Simulation summary

compound & space group & case & method & result \\
\hline
orthorhombic Mg2ZnO3 & Cmc21 & - & HSEsol & magnetization M 0.00 μB/atom \\
orthorhombic PtGe2 & Pnnm & - & DFT-r2SCAN & E_f -0.32 eV atom⁻¹ \\
orthorhombic Mn4Fe3Al & Immm & - & DFT-r2SCAN & site magnetic moment (max.) 3.41 Bohr magnetons; μ_0M_s 0.00 T; magnitude of the spin polarization at the Fermi level 0.00 % \\
orthorhombic Th2Co2Tl & Cmmm & - & r2SCAN+rVV10 & E_f -0.21 eV atom⁻¹ \\
orthorhombic Ni2TiO4 & Cmmm & (201) surface plane & RPBE & RPBE adsorption energy of O 2.18 eV; RPBE adsorption energy of Cl -0.18 eV; RPBE adsorption energy difference E_ads(O) − E_ads(Cl) 2.36 eV \\
Na2HgSiTe4 & I-42m & - & r2SCAN+rVV10 & ρ 5.58 g/cm³; energy relative to competing phases 26 meV per atom; cohesive energy per atom 2.75 eV atom⁻¹ \\
NbIrSi & Pnma & (111) surface & DFT-r2SCAN & E_surf 2.62 J m⁻² \\
La5B2N6 & C2/m & - & DFT-r2SCAN & surface formation energy of the most favourable termination of the easiest face at the N-rich extreme 0.98 J m⁻²; electron work function for the energetically most favorable surface orientation and termination in the nitrogen-rich limit 1.64 eV \\